First-principles data

crystal  symmetry  system  theory  remark  result  experiment
TaMoTe4  -  Bi substituting for Te (site 2 of 4) in a sheet, 1 in 24  LDA  doubtful: it includes the strain energy of another functional's geometry  substitution energy 1.05 eV  -
Fe3Ni7  C2/m  (100) surface, 12.4 Å film  PBEsol  -  density of states within about 0.2 eV of the Fermi level 0.860 states/eV per atom; spin polarisation near the Fermi level -59.62 %; largest spin moment on one atom 3.093 μB  -
IrCo2Ni  P4/mmm, #123  Mn_Co defect, 6.25% Mn doping  r²SCAN  -  density of states within about 0.4 eV of the Fermi level 0.862 states/eV per atom; spin polarisation near the Fermi level -37.04 %; net spin moment of the cell 45.54 μB; largest spin moment on one atom 3.565 μB  -
Fr2TaSCl5  I4mm, #107  Se_Cl defect (site 1 of 2), site fraction 1/20  r²SCAN  -  lattice constant a 7.411 Å; lattice constant c 10.83 Å; mean distance from the doped site to its nearest neighbour 2.734 Å; change in volume per atom 0.833 %  -
Pt2CuIn4  R-3m, #166  (11-20) slab, t_film = 8.6 Å  HSE06  -  calculated band gap 0.00 eV  -
C54-titanium disilicide  -  (110) slab, t_film = 8.2 Å  optB88-vdW  -  calculated band gap 0.00 eV  bulk TiSi2 (face-centred orthorhombic, Fddd): band gap 0 eV (a metal, no gap)
RbMnI3  P63/mmc  -  r²SCAN  -  lattice constant a 8.174 Å; lattice constant c 6.907 Å  -
SnSi8C  R3m, #160  -  r²SCAN  -  calculated band gap 0.00 eV  -
Sc2RuBi  P4/mmm, #123  Hf_Sc defect, site fraction 1/16  r2SCAN+rVV10  -  density of states within about 0.4 eV of the Fermi level 0.388 states/eV per atom  -
Ba2OsInO6  Fm-3m, #225  La_Ba defect, site fraction 1/8  optB86b-vdW  not the ground state  net spin moment of the cell 11 μB; largest spin moment on one atom 1.852 μB  -
Cd2SSe  R3m, #160  V_Cd^0 defect (site 2 of 8), 48-atom supercell, referenced to the pure elements  LDA  doubtful: it includes the strain energy of another functional's geometry  formation energy 3.86 eV  -
Ir4W4PO19  Cm, #8  -  optB88-vdW  -  density of states within about 0.4 eV of the Fermi level 0.301 states/eV per atom  -
ScAlN2  P2/m, #10  Si_Al defect (site 2 of 2), site fraction 1/6  r²SCAN  -  lattice constant a 5.262 Å; lattice constant b 3.007 Å; lattice constant c 7.387 Å; mean distance from the doped site to its 6 nearest neighbours 1.990 Å; change in volume per atom -1.460 %  -
lithium zinc orthophosphate  I-4, #82  (100) slab, t_film = 11.8 Å  HSE06  -  calculated band gap 5.67 eV  -
HfNbTi2C4  Cm, #8  (010) slab, t_film = 4.7 Å  HSE06  -  calculated band gap 0.00 eV  -
ScNiAl2  Cmcm  (001) surface, 16.6 Å film  r2SCAN+rVV10  -  density of states within about 0.2 eV of the Fermi level 0.470 states/eV per atom  -
KPuCO5  P63/mmc, #194  V_K^0 defect, cell size N_atoms = 48  PBEsol  -  net spin moment of the cell 17 μB; largest spin moment on one atom 2.227 μB  -
TaMoS3Se  P3m1, #156  Se_S^0 defect (site 4 of 6), 36-atom supercell, referenced to the pure elements  PET-OMAD-S (machine-learned potential)  doubtful: it includes the strain energy of another functional's geometry  formation energy 0.27 eV  -
HfTa4Si3  I4/mcm  (101) surface, 9.0 Å film  r²SCAN  -  work function 4.11 eV  -
boron nitride  F-43m, #216  Ni_B defect, site fraction 1/27  PBEsol  -  net spin moment of the cell 3 μB; largest spin moment on one atom 1.402 μB  -
iridium(III) fluoride  R-3c, #167  (11-20) slab, t_film = 12.4 Å  HSE06  -  mean distance to the nearest neighbour 1.971 Å; distance between the film's outermost nuclei 12.43 Å; shortest distance between two atoms 1.885 Å  -
ScZr4In5  P4/mmm  (101) surface, 9.3 Å film  HSE03  -  calculated band gap 0.00 eV  -
Ba4In3GaBi4  P3m1  -  r²SCAN  -  density 6.733 g/cm³; mean distance to the nearest neighbour 3.144 Å; lattice constant a 9.719 Å; lattice constant c 5.425 Å; mean distance from Ga to its 6 nearest neighbours 3.162 Å; mean distance from In to its 6 nearest neighbours 3.277 Å  -
AgGa4Al3  P-1, #2  V_Al^0 defect (12-fold site), 32-atom supercell, referenced to the pure elements  rVV10  doubtful: it includes the strain energy of another functional's geometry  formation energy -0.13 eV  -
zircon terbium orthovanadate  -  -  HISS  -  calculated band gap 4.34 eV  -
CoPt3  Pm-3m  Cr substituting for Co, 1 in 8  HSE06  -  density of states within about 0.4 eV of the Fermi level 0.592 states/eV per atom; spin polarisation near the Fermi level 2.32 %; largest spin moment on one atom 3.409 μB  -
Zr2TiGa2  P4/mbm, #127  (100) slab, t_film = 3.5 Å  HSE06  -  calculated band gap 0.00 eV  -
In5As3Sb2  C2/m, #12  V_Sb^0 defect, cell size N_atoms = 30  PBEsol  -  density of states within about 0.4 eV of the Fermi level 0.456 states/eV per atom  -
Ag3AsSe4  Pmn21, #31  -  r²SCAN  -  volume 25.3 Å³ per atom  -
SrGaF5  C2/c, #15  -  HSE06  -  calculated band gap 8.25 eV  -
Mg2SnSiN4  P2221, #17  -  HSE06  -  lattice constant a 4.717 Å; lattice constant b 8.810 Å; lattice constant c 4.670 Å  -
KGaPH  P3m1, #156  N_P defect, site fraction 1/9  GW (G0W0@r2SCAN)  -  calculated widest gap near the Fermi level 2.526 eV; calculated gap between filled and empty levels 2.526 eV  -